{"formula": "Ag2HgI3Br", "sg": "Cm", "xc": "HSE06", "theoretical smallest direct gap [eV]": 2.09, "theoretical band gap with SOC [eV]": 1.85, "theoretical E_g^dir (with SOC) [eV]": 1.85}
{"formula": "NiICl4", "sg": "C2/c", "xc": "HSE06", "theoretical band gap [eV]": 0.00}
{"formula": "Ba2Cu3RhF12", "sg": "R-3m", "xc": "r2SCAN+U", "magnetization M [Bohr magnetons per atom]": 0.11}
{"formula": "Tl2MnGeSe4", "sg": "I-42m", "xc": "r2SCAN+rVV10", "in-plane (ab) hole effective mass [m₀]": 0.56, "effective mass of holes in the c direction [m₀]": 4.3}